formula; case; functional; remark; result
amorphous In-Ga oxide (In:Ga = 1:5); "Ga atom (bonded to 4 O; 2.22 Å from the defect) at interstitial H (charge -1; as a hydroxyl; nearest metals Ga at 2.2 Å, In at 2.6 Å, Ga at 2.8 Å, Ga at 2.8 Å and Ga at 3.1 Å)"; LAK on r2SCAN geometries; "such values missed their lab check; a learned potential made the glass; metals trap two of the electrons, and in HSE06 such forms are almost never as stable as charge +1; includes a lasting rearrangement of the glass"; ⁷¹Ga quadrupolar coupling constant C_Q -14.5 MHz
gallium zinc oxide (amorphous, 2 Ga per 1 Zn); "Ga atom (bonded to 4 O; 3.27 Å from the defect) at an O vacancy (charge +2; the missing O was bonded to 3 Ga; nearest metals Ga at 1.7 Å, Ga at 1.9 Å, Ga at 2.5 Å, Ga at 3.3 Å and Zn at 3.3 Å)"; LAK on r2SCAN geometries; "such values missed their lab check; a learned potential made the glass; includes a lasting rearrangement of the glass"; ⁷¹Ga quadrupolar coupling constant C_Q 20.5 MHz
amorphous-phase Ga2O3; "Ga atom (bonded to 6 O; 3.11 Å from the defect) at interstitial H (charge -1; as a hydroxyl; nearest metals Ga at 2.5 Å, Ga at 2.5 Å, Ga at 2.8 Å, Ga at 2.9 Å and Ga at 3.1 Å)"; LAK on r2SCAN geometries; "such values missed their lab check; a learned potential made the glass; metals trap two of the electrons"; ⁷¹Ga quadrupolar coupling constant C_Q 19.6 MHz
gallium zinc oxide (amorphous, 5 Ga per 1 Zn); "Ga atom (bonded to 4 O; 3.68 Å from the defect) at an O vacancy holding two H (charge 0; as two H on metals; the missing O was bonded to 3 Ga; nearest metals Ga at 1.9 Å, Ga at 2.1 Å, Ga at 2.6 Å, Ga at 3.0 Å and Ga at 3.4 Å)"; LAK on r2SCAN geometries; "such values missed their lab check; a learned potential made the glass"; ⁷¹Ga quadrupolar coupling constant C_Q -18.1 MHz
a-InGaZnO (In:Ga:Zn = 3:2:1); "Ga atom (bonded to 4 O; 2.48 Å from the defect) at interstitial H (charge -1; as a hydroxyl; nearest metals Ga at 2.5 Å, Ga at 2.6 Å, Ga at 2.6 Å, In at 2.8 Å and In at 2.8 Å)"; HSE06 on r2SCAN geometries; "such values missed their lab check; a learned potential made the glass; it may ionize in a larger cell; metals trap two of the electrons, and in HSE06 such forms are almost never as stable as charge +1; includes a lasting rearrangement of the glass; the sign means little, as η is near 1"; ⁷¹Ga quadrupolar coupling constant C_Q -8.1 MHz
amorphous In-Ga-Zn oxide (In:Ga:Zn = 1:2:1); Ga atom (bonded to 4 O at 1.80 to 1.94 Å), defect-free, quenched sample 6; r2SCAN with semicore states; "such values missed their lab check; a learned potential made the glass"; ⁷¹Ga quadrupolar coupling constant C_Q -23.4 MHz
a-InGaZnO (In:Ga:Zn = 1:4:1); "Ga atom (bonded to 4 O; 3.28 Å from the defect) at an O vacancy (charge 0; the missing O was bonded to 1 In, 1 Ga and 1 Zn; nearest metals Ga at 1.5 Å, In at 1.8 Å, Zn at 2.5 Å, Ga at 3.3 Å and Ga at 3.5 Å)"; LAK on r2SCAN geometries; "such values missed their lab check; a learned potential made the glass"; ⁷¹Ga quadrupolar coupling constant C_Q -19.6 MHz
a-InGaZnO4 cooled at a rate of 3 × 10¹² K/s; "Ga atom (bonded to 5 O; 3.49 Å from the defect) at an O vacancy with one H 2.9 Å away (charge -1; as H on metal; the missing O was bonded to 3 In; the metals nearest to the vacant site are In at 1.9 Å, In at 1.9 Å, In at 2.0 Å, Zn at 2.9 Å and Ga at 3.5 Å)"; LAK on r2SCAN geometries; "such values missed their lab check; a learned potential made the glass; metals trap two of the electrons, and in HSE06 such forms are almost never as stable as charge +1; includes a lasting rearrangement of the glass"; ⁷¹Ga quadrupolar coupling constant C_Q -21.3 MHz
gallium zinc oxide (amorphous, 1 Ga per 1 Zn); "Ga atom (with a share of the trapped electrons; neighbours O at 1.88 and 1.92 Å; H at 1.69 Å; nearest metal Ga at 2.47 Å; 1.09 Å from the defect) at an O vacancy holding one H (charge -1; as H on metal; the missing O was bonded to 2 Ga and 2 Zn; nearest metals Ga at 1.1 Å, Ga at 1.7 Å, Zn at 2.3 Å, Zn at 2.4 Å and Zn at 3.5 Å)"; LAK on r2SCAN geometries; "such values missed their lab check; a learned potential made the glass; metals trap two of the electrons"; "⁷¹Ga quadrupolar coupling constant C_Q 13.4 MHz; asymmetry parameter of the nuclear quadrupole interaction 0.64"
indium gallium oxide (amorphous, 1 In per 2 Ga); "Ga atom (bonded to 4 O; to 5 O without the defect; 1.97 Å from the defect) at an O vacancy with two H 3.5 and 4.1 Å away (charge 0; as two H on metals; the missing O was bonded to 1 In and 2 Ga; the metals nearest to the vacant site are Ga at 2.0 Å, In at 2.0 Å, Ga at 2.3 Å, In at 3.0 Å and In at 3.5 Å)"; LAK on r2SCAN geometries; "such values missed their lab check; a learned potential made the glass"; ⁷¹Ga quadrupolar coupling constant C_Q 31.4 MHz
a-InGaZnO (In:Ga:Zn = 2:3:1); Ga atom (bonded to 5 O at 1.85 to 2.02 Å), pristine, quenched model 3; LAK on r2SCAN geometries; "such values missed their lab check; a learned potential made the glass"; ⁷¹Ga quadrupolar coupling constant C_Q -11.9 MHz